DFT results

Task: estimate the PBEsol result for C substituting for Si at the (101) twin boundary in C54 TiSi2 (one solute atom per 0.80 nm², with a the shortest axis and c the longest) (remark: not checked against measurements; the solute relaxes over 1 Å off that site).
Answer: segregation energy from a substitutional site in bulk TiSi2 (negative if bound) (most stable site) -1.52 eV